DFT results

formula  case  functional  remark  result
Si(100)-2×1 surface with one NH2 and one H per dimer and all NH2 groups aligned on one side of the row  reaction N-H* + AlMe3 → N-AlMe2* + CH4 (first ligand exchange), cell area 1.18 nm²  HSE06-D3(BJ)//r2SCAN+rVV10 with a CCSD(T) cluster correction  not checked against measurements  ΔE_ads of the pre-reaction complex (negative when bound) -1.43 eV; energy of reaction ΔEr (reactants and products both separated) -1.35 eV; reaction energy ΔEr before product desorption, referenced to the separated reactants -1.55 eV; desorption energy of the gaseous byproduct 0.19 eV
hydroxylated α-quartz SiO2(0001) surface with a geminal silanol density of 9.7 OH/nm²  etch step (*O)SiF3 + CF2(g) → SiF3-CF2-*O (CF2 inserting into the Si-O back bond; once the site has reacted with 1 HF), 1.44 nm² supercell  HSE06-D3(BJ)//r2SCAN+rVV10  not checked against measurements  ΔE_ads before reaction (negative if bound) -0.36 eV; ΔE_rxn (separated reactants → product) -0.58 eV